Computed values

| formula | case | theory | remark | result |
|---|---|---|---|---|
| a-HfO2 (6.7 OH/nm²) bearing O-Co(C5H5)* formed by O-H* + Cp2Co → O-Co(C5H5)* + CpH | reaction Co(C5H5)* + H2 → CoH* + CpH, 1.19 nm² surface unit cell | HSE06-D3(BJ)//r2SCAN+rVV10 | not checked against measurements; one patch of a glass that a learned potential made; the precursor's own reaction is doubtful; the reference surface relaxed to a lower form | reaction energy (from the separated reactants to the adsorbed products) 0.79 eV; reaction energy (from the separated reactants to the separated products) 1.46 eV; desorption energy of the gaseous product 0.67 eV |
| bare Ru(0001) | reaction Ru(tmm)(CO)3 → Ru(tmm)(CO)2* + CO* (Ru(tmm)(CO)3 = tricarbonyl(trimethylenemethane)ruthenium) at a full inhibitor layer of (3-aminopropyl)triethoxysilane (bound by APTES → SiC9H22NO3* + ½ H2; 1.3 per nm²), 1.57 nm² cell | rev-vdW-DF2//r2SCAN+rVV10 | not checked against measurements; the inhibitors move aside, over an unknown barrier; the top may be a constrained point on the way into the layer | transition-state energy (relative to the separated reactants) -0.02 eV; shift of the transition-state energy by the inhibitor (inhibited less uninhibited surface, each at its best site) 3.31 eV |
| native oxide of Co metal (wurtzite CoO(0001) model, 5.7 bridging OH groups per nm²) | reaction O-H* + Mo(C6H6)2 → O-Mo(C6H6)(C6H6·H)*, 1.40 nm² surface unit cell | optB88-vdW//r2SCAN+rVV10 | r2SCAN+rVV10 missed its lab check on barriers; a lower path may exist; this method nearly closes the oxide's gap | activation barrier (from the adsorbed state) 1.56 eV |
| β-Si3N4(0001) with 6.0 OH and 6.0 NH per nm², carrying the product of O-H* + Mo(NtBu)2(NMe2)2 → O-Mo(NtBu)2(NMe2)* + HNMe2 | reaction Mo(NtBu)2(NMe2)* + H2 → MoH(NtBu)(NHtBu)(NMe2)*, A = 1.50 nm², P = 10 Pa | transition-state theory on optB88-vdW//r2SCAN+rVV10 | not checked against measurements; a lower path may exist; the precursor's own reaction is doubtful; the slab has a lower form; with estimated vibrations | log10 of the rate constant of the reaction from the adsorbed state in s⁻¹ (250 °C) -4.8 |
| clean TiN(100) surface | reaction [C7H8N]* + MoCl5 → Cl* + [C7H8N]MoCl4* at a full inhibitor layer of p-toluidine (bound by toluidine → C7H8N* + ½ H2; 5.6 per nm²), less one molecule per cell,, 1.78 nm² surface unit cell | rev-vdW-DF2//r2SCAN+rVV10 | not checked against measurements; in the adsorbed product the ligand only bridges to the surface | reaction energy (from the separated reactants to the adsorbed products) -0.41 eV |
| (101)-oriented α-cristobalite SiO2 capped with 4.9 NH2 per nm² of surface | reaction N-H* + Ru(tmm)(CO)3 → N-Ru(CO)3(tmm·H)* (Ru(tmm)(CO)3 = tricarbonyl(trimethylenemethane)ruthenium), A = 1.63 nm², P = 10 Pa | transition-state theory on rev-vdW-DF2//r2SCAN+rVV10 | this method missed its lab check on sticking probabilities; a lower path may exist; the slab has a lower form; the surface is metastable, as it has a lower form; with estimated vibrations | Arrhenius activation energy of the reaction from the adsorbed state (250 °C) 1.08 eV; log10 of the rate constant of the reaction from the adsorbed state in s⁻¹ (250 °C) 1.9; log10 of the reverse rate constant in s⁻¹ (250 °C) 5.6; log10 of the forward rate per site in s⁻¹, ignoring the reverse reaction (250 °C) -7.4 |
| bare Cu(111) | reaction Ru(EtCp)2 → Ru(EtCp)* + EtCp* (Ru(EtCp)2 = bis(ethylcyclopentadienyl)ruthenium) at a full inhibitor layer of imidazole (bound by imidazole → C3H3N2* + ½ H2; 6.1 per nm²), less one molecule per cell,, 1.48 nm² cell, gas at 10 Pa | transition-state theory on optB88-vdW//r2SCAN+rVV10 | not checked against measurements; a surface atom is drawn up, over an unknown barrier; from a constrained structure, not a true saddle; its electronic state is in doubt; the final products' energy is unknown; with estimated vibrations | log10 of the net rate per site in s⁻¹, ignoring competing reactions (150 °C) -39.5; log10 of the net rate per site in s⁻¹, ignoring competing reactions (250 °C) -32.1; log10 of the net rate per site in s⁻¹, ignoring competing reactions (350 °C) -27.0 |
| GaN(0001) fully covered by OH and H2O in a 3:1 ratio, one per top Ga site | reaction O-H* + HfCl4 → O-HfCl3* + HCl, 1.05 nm² surface unit cell | r2SCAN+rVV10 | other bonds change too; the polar slab has an unscreened field; the slab has a lower form | length of the new Hf-O bond in the product 1.93 Å |
| Si(100)-(2×1):OH,H (one pair per dimer, OH confined to one side of the dimer row) | methoxo(methyl)bis(methylcyclopentadienyl)hafnium adsorbed, A = 1.18 nm², P = 10 Pa | transition-state theory on ωB97M-V//r2SCAN+rVV10 | not checked against measurements | log10 of the equilibrium fractional coverage by the intact molecule, ignoring reactions (250 °C) -6.2 |
| W(110), with half a layer of O in threefold hollows (2×1) | reaction Hf(NMe2)4 → Hf(NMe2)3* + NMe2* (Hf(NMe2)4 = tetrakis(dimethylamido)hafnium) at a full inhibitor layer of butanethiol (bound by BuSH → C4H9S* + ½ H2; 5.3 per nm²), 1.70 nm² cell, gas at 10 Pa | transition-state theory on optB88-vdW//r2SCAN+rVV10 | not checked against measurements; from a constrained structure, not a true saddle; with estimated vibrations | log10 of the rate constant of the reaction from the adsorbed state in s⁻¹ (250 °C) -52.5 |
| bare NiSi(010) surface, indexed in Pnma with b as the shortest axis | MoO2Cl2 adsorbed on a full inhibitor layer of (dimethylamino)trimethylsilane (bound by SiMe3(NMe2) → SiC5H14N* + ½ H2; 0.9 per nm²), 1.13 nm² surface unit cell | transition-state theory on optB88-vdW//r2SCAN+rVV10 | not checked against measurements; the slab has a lower form; with estimated vibrations | Arrhenius activation energy of molecular desorption (400 °C) 2.33 eV; log10 of the rate constant of molecular desorption in s⁻¹ (250 °C) -4.2; log10 of the rate constant of molecular desorption in s⁻¹ (400 °C) 0.8; log10 of the rate constant of molecular desorption in s⁻¹ (550 °C) 4.0 |
| clean TiC(100) surface | reaction Ru(EtCp)2 → C14H17Ru* + H* (by C-H scission; Ru(EtCp)2 = bis(ethylcyclopentadienyl)ruthenium), 1.21 nm² surface unit cell | r2SCAN+rVV10 | crowded by its periodic images | C-H distance at the transition state (a bond that the reaction breaks) 1.54 Å; lower bound on the transition state's imaginary frequency 1068 cm-1 |